At the r2SCAN level, Ca2Ir3AuGe4 in P-4m2 shows a real part of the relative permittivity at 633 nm of -10 and an imaginary permittivity ε″ at 633 nm of 9.8. According to r2SCAN+rVV10, TlNdMgCl6 in P-31c has an in-plane (ab) electron effective mass of 1.7 m₀ and an effective electron mass in the c direction of 3.5 m₀. At the r2SCAN shifted to the HSE06 gap level, NaPaOS2 in Cmcm shows an a-axis refractive index at 589 nm of 2.98, a nb(589 nm) of 2.40 and a n (E ∥ c, λ = 589 nm) of 3.50. At the r2SCAN+rVV10 level, TcHICl6 in P1 shows an effective mass of holes in a direction inclined at 14° to [01−1] of 9.2 m₀ and an effective mass of holes in a direction inclined at 22° to [1−1−1] of 19 m₀. According to r2SCAN, Ba3Ag3In8 in Immm has a bulk modulus B of 42 GPa. According to r2SCAN, Co2Pd6Cu in P-6m2 has a cobalt electric field gradient (Vzz) of -0.76 ×10²¹ V/m², an EFG asymmetry parameter η at the Co site of 0.00, a Co quadrupolar coupling constant CQ (absolute value) of 7.71 MHz, a maximum cobalt nuclear quadrupole resonance (NQR) frequency of 1.65 MHz, a copper electric field gradient (Vzz) of -1.56 ×10²¹ V/m² and an EFG asymmetry parameter η at the Cu site of 0.00. At the r2SCAN level, NiIr4 in R-3m shows an unscreened plasma frequency of 8.05 eV, a vF,rms of 5.85 ×10⁵ m/s, a figure of merit ρ0λ of 4.86 ×10⁻¹⁶ Ω m², a lowest free-carrier plasma energy of 7.08 eV, a plasma frequency along the direction where it is highest of 8.49 eV and a product of bulk resistivity and mean free path (ρ0λ) along the optimal axis of 4.47 ×10⁻¹⁶ Ω m². At the r2SCAN level, Li4PdP2S8 in P-1 shows an avg. Bader charge (Li) of 0.90 e, an avg. Bader charge (Pd) of 0.39 e, an avg. Bader charge (P) of 1.57 e and an avg. Bader charge (S) of -0.89 e.